Calculations on In₂RbCsBr₃F₃ (R3m) with LDA yield a density ρ of 4.840 g cm⁻³, a ⟨d_NN⟩ of 2.520 Å, an a of 7.241 Å, a c-axis length of 16.88 Å, a Cs–neighbour distance averaged over the 3 closest atoms of 2.936 Å and a Rb–neighbour distance averaged over the 3 closest atoms of 3.476 Å.

With PBE, we obtain for GaY₃O₆ (R3) a density ρ of 5.351 g cm⁻³, a ⟨d_NN⟩ of 2.114 Å, an a of 5.625 Å, a c-axis length of 14.69 Å, an Y–neighbour distance averaged over the 6 closest atoms of 2.296 Å and a Ga–neighbour distance averaged over the 6 closest atoms of 2.075 Å.

With PBEsol, we obtain for Si₆Sn₅Ge (P31m) a density ρ of 4.468 g cm⁻³, a ⟨d_NN⟩ of 2.511 Å, an a of 7.219 Å, a c-axis length of 6.874 Å, a Sn–neighbour distance averaged over the 4 closest atoms of 2.591 Å and a Ge–neighbour distance averaged over the 4 closest atoms of 2.419 Å.

With PBE, we obtain for Si2GeC (Pm) a density ρ of 3.719 g cm⁻³, a ⟨d_NN⟩ of 2.015 Å, an a of 6.173 Å, a cell length b of 3.507 Å, a c-axis length of 11.62 Å and a β (conventional cell) of 90.42 deg.

Calculations on luzonite-type Al₀.₂₅Ga₀.₇₅As with r2SCAN yield a density ρ of 4.885 g cm⁻³, a ⟨d_NN⟩ of 2.453 Å, an a of 5.669 Å, a Ga–neighbour distance averaged over the 4 closest atoms of 2.456 Å and an Al–neighbour distance averaged over the 4 closest atoms of 2.451 Å.

With PBEsol, we obtain for In8SeS7 (Cm) a density ρ of 5.452 g cm⁻³, a ⟨d_NN⟩ of 2.526 Å, an a of 8.770 Å, a cell length b of 7.930 Å, a c-axis length of 10.71 Å and a β (conventional cell) of 90.13 deg.

Calculations on SnSSe (P1) with PBEsol yield a density ρ of 4.384 g cm⁻³, a ⟨d_NN⟩ of 2.460 Å, an a of 6.567 Å, a cell length b of 6.646 Å and a Sn–neighbour distance averaged over the 4 closest atoms of 2.482 Å.

With PBEsol, we obtain for ordered Al₀.₇₅Ga₀.₂₅As (Pm3̄m) a density ρ of 5.129 g cm⁻³, a ⟨d_NN⟩ of 2.632 Å, an a of 5.263 Å, an Al–neighbour distance averaged over the 6 closest atoms of 2.632 Å and a Ga–neighbour distance averaged over the 6 closest atoms of 2.632 Å.

With PBE, we obtain for AlGaSbAs (Pm) a density ρ of 4.555 g cm⁻³, a ⟨d_NN⟩ of 2.558 Å, an a of 7.321 Å, a cell length b of 4.231 Å, a c-axis length of 7.322 Å and a β (conventional cell) of 109.4 deg.

Calculations on Ni₃Cu₃Se₅S (P3m1) with PBEsol yield a density ρ of 6.264 g cm⁻³, a ⟨d_NN⟩ of 2.301 Å, an a of 3.725 Å, a c-axis length of 17.50 Å, a S–neighbour distance averaged over the 4 closest atoms of 2.244 Å and a Se–neighbour distance averaged over the 4 closest atoms of 2.358 Å.

With PBEsol, we obtain for NbTa₃N₄O₄ (Cm) a density ρ of 7.801 g cm⁻³, a ⟨d_NN⟩ of 1.945 Å, an a of 13.04 Å, a cell length b of 3.863 Å, a c-axis length of 6.702 Å and a β (conventional cell) of 107.6 deg.

With r2SCAN, we obtain for Bi₅Si₃ (Pm3̄m) a density ρ of 8.425 g cm⁻³, a ⟨d_NN⟩ of 3.030 Å, an a of 6.060 Å, a Si–neighbour distance averaged over the 6 closest atoms of 3.030 Å and a Bi–neighbour distance averaged over the 6 closest atoms of 3.030 Å.

Calculations on Sn₅SiC₆ (P31m) with PBEsol yield a density ρ of 6.476 g cm⁻³, a ⟨d_NN⟩ of 2.049 Å, an a of 6.012 Å, a c-axis length of 5.683 Å, a Si–neighbour distance averaged over the 4 closest atoms of 1.910 Å and a Sn–neighbour distance averaged over the 4 closest atoms of 2.177 Å.

Calculations on Sn₃GaIn₂ (I4̄m2) with PBE yield a density ρ of 6.738 g cm⁻³, a ⟨d_NN⟩ of 2.997 Å, an a of 5.816 Å, a c-axis length of 9.554 Å, a Ga–neighbour distance averaged over the 6 closest atoms of 3.037 Å and an In–neighbour distance averaged over the 6 closest atoms of 3.090 Å.

With rev-vdW-DF2, we obtain for ordered PbTe₀.₇₅Se₀.₂₅ (Pm3̄m) a density ρ of 8.027 g cm⁻³, a ⟨d_NN⟩ of 3.220 Å, an a of 6.439 Å, a Se–neighbour distance averaged over the 6 closest atoms of 3.220 Å and a Te–neighbour distance averaged over the 6 closest atoms of 3.220 Å.

Calculations on ZrBr₂Cl₂ (P2) with PBE+D3(BJ) yield a density ρ of 3.570 g cm⁻³, a ⟨d_NN⟩ of 2.471 Å, an a of 6.340 Å, a cell length b of 7.640 Å, a c-axis length of 6.435 Å and a β (conventional cell) of 106.1 deg.

With LDA, we obtain for Pd4SnPbGe2 (Cc) a density ρ of 10.70 g cm⁻³, a ⟨d_NN⟩ of 2.552 Å, an a of 7.094 Å, a cell length b of 12.54 Å, a c-axis length of 7.197 Å and a β (conventional cell) of 119.5 deg.

With PBEsol, we obtain for SnGe₂CSi₈ (P1) a density ρ of 3.584 g cm⁻³, a ⟨d_NN⟩ of 2.200 Å, an a of 6.545 Å, a cell length b of 6.554 Å, a c-axis length of 6.589 Å and a Sn–neighbour distance averaged over the 4 closest atoms of 2.514 Å.

Calculations on Sn₂Cs₂Cl₃Br₃ (Amm2) with PBE yield a density ρ of 3.689 g cm⁻³, a ⟨d_NN⟩ of 2.963 Å, an a of 5.986 Å, a cell length b of 11.36 Å, a c-axis length of 11.24 Å and a Sn–neighbour distance averaged over the 6 closest atoms of 2.931 Å.

Calculations on Fe₃C (R3̄c) with PBEsol yield a density ρ of 7.796 g cm⁻³, a ⟨d_NN⟩ of 1.879 Å, an a of 4.551 Å, a c-axis length of 12.79 Å and a Fe–neighbour distance averaged over the 2 closest atoms of 1.879 Å. In experiments on Fe3C (cohenite, Pnma), the density is 7.729 g/cm³.

Calculations on AlScGa₄In₂O₁₂ (P1) with PBE yield a density ρ of 5.393 g cm⁻³, a ⟨d_NN⟩ of 1.937 Å, an a of 6.325 Å, a cell length b of 6.543 Å, a c-axis length of 6.886 Å and an Al–neighbour distance averaged over the 6 closest atoms of 1.982 Å.